[rev-vdW-DF2] 3R-tungsten disulfide: computed band gap = 1.0 eV; vs experiment: optical gap = 2.07 eV (3R)
[GGA-PBE] (010)-oriented RuTeSe surface in Pmn2_1, d_slab = 12.3 Å (remark: doubtful: it includes the strain energy of another functional's geometry): surface energy = 1.0 J/m2
[GGA-PBE] intermetallic WRu in P-6m2: density of states within about 0.4 eV of the Fermi level = 0.847 states/eV per atom
[DFT-LDA] H2CdO2, P substituting for O in a sheet, 25% P (remark: doubtful): net spin moment of the cell = 0.143 μB, largest spin moment on one atom = 0.049 μB
[GGA-PBE] scandium copper sulfide (ScCuS2) in P3m1, (11-20) slab, d_slab = 7.5 Å: electron affinity = 3.6 eV
[GGA-PBE] intermetallic AuCu2 in P-3m1 (remark: doubtful): density of states within about 0.4 eV of the Fermi level = 0.323 states/eV per atom
[GGA-PBEsol] Si2CGe in Cm, (010) surface, 6.8 Å film: computed band gap = 0.3 eV
[GGA-PBEsol] niobium phosphide in I4_1md: computed gap between filled and empty levels = 0.053 eV
[PET-OMat-S (machine-learned potential)] HfZrN2 in C2/m: shear modulus (Hill average) = 132.1 GPa, Young's modulus (Hill average) = 335.9 GPa, Poisson's ratio (Hill average) = 0.272
[GGA-PBEsol] (100)-oriented intermetallic AgCu2AuSn2 surface in I4mm, d_slab = 6.2 Å: work function = 4.4 eV
[r²SCAN] (10-10)-oriented dhcp potassium surface, d_slab = 4.1 Å (remark: doubtful: it includes the strain energy of another functional's geometry): surface energy = 0.1 J/m2; vs experiment: K (Im-3m): mean surface energy = 0.12 J/m²
[GGA-PBEsol] SiGe in P-3m1, arsenic replacing germanium (next to 4 Si), 1 in every 16 substituted: lattice constant a = 3.929 Å, lattice constant c = 12.82 Å, mean distance from the doped site to its 4 nearest neighbours = 2.441 Å, change in volume per atom = 0.089 %
[r²SCAN] yttrium scandium aluminum nitride (YSc3AlN5) in R3m, neutral missing nitrogen atom (site 3 of 5), vs. pure elements, 30 atoms/cell (remark: doubtful): formation energy = 3.4 eV
[GGA-PBE] ZrCuSiAs in P4/nmm, neutral missing copper atom, supercell size: 32 atoms: density of states within about 0.4 eV of the Fermi level = 0.191 states/eV per atom
[GGA-PBE] cubic Laves phase MgCu2, lithium replacing copper, 1 in every 16 substituted: lattice constant a = 7.064 Å, mean distance from the doped site to its 6 nearest neighbours = 2.495 Å, change in volume per atom = 0.611 %
[PBE+D3(BJ)] Hf4SSe6Te in Pm, Br substituting for Se (site 4 of 6), 1 in 12: lattice constant a = 6.428 Å, lattice constant b = 3.701 Å, lattice constant c = 12.40 Å, mean distance from the doped site to its 3 nearest neighbours = 2.788 Å, change in volume per atom = 0.126 %
[PBE+SOC] Zr, (0001) film, about 8 Å thick, with Ta for the outermost Zr: work function = 4.3 eV
[PET-OMAD-S (machine-learned potential)] Ti2HfCN2 in I4/mmm: volume = 10 Å³/atom
[GGA-PBEsol] hafnium titanium oxide (HfTi3O8) in Cmmm, neutral missing titanium atom (site 2 of 2), supercell size: 24 atoms (remark: doubtful: the moment doesn't fit the electron count, so bands are partly filled on this k-mesh): net spin moment of the cell = 3.657 μB, largest spin moment on one atom = 0.343 μB
[SevenNet-l3i5 (machine-learned potential)] scandium indium nitride (ScInN2) in Pmm2: volume = 12 Å³/atom
[GGA-PBE] (110)-oriented B1 strontium oxide surface, d_slab = 5.4 Å: electron affinity = 1.8 eV; vs experiment: SrO (Fm-3m): electron affinity = 1 eV
[GGA-PBE] (001)-oriented tetragonal tungsten disilicide surface in I4/mmm, d_slab = 7.8 Å: work function = 4.5 eV; vs experiment: WSi2 (I4/mmm): work function = 4.62 eV
[GGA-PBEsol] magnesium zinc oxide (MgZnO2) in P-6m2: volume = 11 Å³/atom
[revPBE] (111)-oriented Cu3Au-type TiZn3 surface, d_slab = 6.7 Å: surface energy = 1.6 J/m2